First-principles data

## triclinic Si₆C₅Ge in P1, no. 1, neutral carbon vacancy (V_C) (site 1 of 5), pure-element reservoirs, 24-atom supercell
SevenNet-0 (machine-learned potential) results
formation energy: 1.55 eV